| formula | space group | system | method | remark | result |
|---|---|---|---|---|---|
| Cd2ZnSe3 (cadmium zinc selenide) | I-4m2, No. 119 | - | r2SCAN | - | mh* (harmonic average over directions) 0.247 m_0 |
| Sc3TaO7 (scandium tantalum oxide) | C2221, No. 20 | +1% biaxial strain in the (001) plane | revTPSS | doubtful | mh* (harmonic average over directions) 1.616 m_0 |
| Li6TeO6 | R-3, No. 148 | - | LDA | doubtful | mh* (harmonic average over directions) 5.684 m_0 |
| Ba2ZrPbO6 (barium zirconium lead oxide) | P4/mmm, No. 123 | +3% uniaxial strain along [001] | GLLB-SC | doubtful | mh* (harmonic average over directions) 0.627 m_0 |
| ordered Cs0.5Li0.5Cl0.5Br0.5 | R3m, No. 160 | at 0.5 GPa | PBE | doubtful | mh* (harmonic average over directions) 1.401 m_0 |
| BaSrZr2O6 | P4/mmm | - | rSCAN | doubtful | mh* (harmonic average over directions) 1.270 m_0 |
| Sc3YAl2N6 (scandium yttrium aluminum nitride) | C2/m, No. 12 | - | PBEsol | - | mh* (harmonic average over directions) 0.356 m_0; Voigt–Reuss–Hill shear modulus 138.9 GPa; VRH Young's modulus 339.4 GPa |
| Na3BN2 | P21/c, No. 14 | - | r2SCAN | - | mh* (harmonic average over directions) 3.261 m_0 |
| K6ZnS4 (potassium zinc sulfide) | P63mc, No. 186 | -0.75% uniaxial strain along [11-20] | PBE | doubtful | mh* (harmonic average over directions) 1.401 m_0 |
| ordered Zr0.5Ti0.5NI | Pmm2, No. 25 | - | PBE+D3(BJ) | - | mh* (harmonic average over directions) 0.298 m_0 |
| InAl2As3 (indium aluminum arsenide) | P3m1, No. 156 | - | PBE | - | mh* (harmonic average over directions) 0.165 m_0; Voigt–Reuss–Hill shear modulus 34.38 GPa; VRH Young's modulus 86.48 GPa; elastic stiffness coefficient c11 111.0 GPa; elastic stiffness coefficient c12 36.41 GPa |
| ScInBi2O6 | R3 | +4.5% shear strain between [0001] and [11-20] | r2SCAN | doubtful | mh* (harmonic average over directions) 3.106 m_0 |
| TiSiC2 | R3m | +1% biaxial strain in the (0001) plane | optB88-vdW | - | mh* (harmonic average over directions) 1.395 m_0; strain energy per atom 2.792 meV atom⁻¹; mean in-plane stress (negative in compression) 3.642 GPa |
| HfZr2SiO8 | R-3m, No. 166 | - | PBEsol | doubtful | mh* (harmonic average over directions) 1.383 m_0 |
| NbOCl3 | P42/mnm | at 1.5 GPa | r2SCAN+rVV10 | - | mh* (harmonic average over directions) 1.452 m_0 |
| AuCu7O4 | P2/m | - | PBE | doubtful: the gap is so narrow that the bands may be inverted | mh* (harmonic average over directions) 0.470 m_0 |